DFT results

## Ir (Fm-3m), (111) cleavage through a layer of substitutional Ta on Ir sites, 3.91 Ta atoms/nm² (1 per 4 primitive surface cells), charge-neutral supercell, cleaved between atomic layers 2.22 Å apart
r²SCAN results
remark: not checked against measurements
rigid ΔW_sep per Ta atom (doped minus pure crystal): 0.50 eV
critical cleavage stress σ_c for rigid separation: 43.5 GPa
peak traction change Δσ_max/σ_max,0 relative to the pure crystal: 2.4 %